Computed values

monoclinic HfO2 (P21/c), Ag on Hf's site, net spin 0 μB at charge -1 and 1 μB at charge -2 | HISS (remark: this method missed its lab check) | (−/2−) charge transition level above the VBM 2.46 eV | (−/2−) charge transition level below the CBM 4.12 eV
4H-SiC (P63mc), Mn on Si's site, on the hexagonal site of Si, net spin 2 μB at charge +1 and 3 μB at charge 0 | DD-r²SCAN | (+/0) charge transition level above the VBM 1.18 eV | (+/0) charge transition level below the CBM 2.32 eV